Computed values

PbGeF6 [R-3m] was studied in DFT (r2SCAN), where its energy required to liberate one F₂ molecule equals 6.90 eV per molecule and its first-step weight loss due to F₂ release equals 19.3 %.